DFT results

manganese silicide (Mn₅Si) (P6̄2m); PBEsol+DMFT; largest screened d-shell local moment in the paramagnetic phase 0.568 μB; maximum instantaneous local moment of a d shell 2.093 μB
Ti-Nb-Co-Al compound TiNbCo₄Al₂ (P4̄m2), neutral niobium vacancy, supercell size: 32 atoms, reference: pure elements; r²SCAN (remark: doubtful); defect formation enthalpy ΔHf 1.27 eV
EuAuAs (P63/mmc); PBEsol; spin polarization near the Fermi level 97.33 %; maximum local spin moment 6.836 μB
InAt₃ (C2/m), sheet, 1-layer slab; PET-MAD-S 1.6+D3(BJ) (machine-learned potential); cleaving energy 0.31 J/m2
lanthanum cobalt nickel oxide (La₂CoNiO₆) (R3̄), (112̄0) surface, slab thickness = 8.1 Å; HSE12s; maximum local spin moment 3.058 μB
Mg₂ScSbO₆ (R3), neutral scandium interstitial, 40-atom host supercell; SCAN; calculated width of the largest electronic gap close to EF 2.075 eV; calculated E_gap (HOMO-LUMO) 0.000 eV
nickel silicide (Ni₄Si) (I4/m), (110) surface, slab thickness = 3.8 Å; PBEsol (remark: doubtful: the average over energy may be far from the value at the Fermi level itself, and can even change the other way); electronic DOS in a window of about ±0.2 eV centered on the Fermi energy 1.972 states/eV per atom
wurtzite-derived Mg₂PN₃, cadmium on the phosphorus site, with 25% cadmium; TM; net spin magnetisation per cell 3 μB; maximum local spin moment 0.545 μB
Hf₂TaSe₄Te₂ (C2/m); HSE06+D3(BJ) (remark: doubtful: it includes the strain energy of another functional's geometry); heat of formation -1.07 eV atom⁻¹
titanium nickel germanide (TiNi₆Ge) (P4/mmm), neutral nickel vacancy (next to 4 Ge and 8 Ni), 32-atom host supercell; r²SCAN; electronic DOS in a window of about ±0.4 eV centered on the Fermi energy 0.556 states/eV per atom
La-Ti-Bi compound La₃TiBi₅ (P6₃/mcm), scandium on the lanthanum site, 1-in-12 replacement; HSE06 (remark: doubtful); electronic DOS in a window of about ±0.4 eV centered on the Fermi energy 0.253 states/eV per atom
rhenium iodide (ReI₃) (P2₁/m), sulfur on the iodine site (site 3 of 6), 1-in-18 replacement; rVV10; substitution energy E_sub 0.56 eV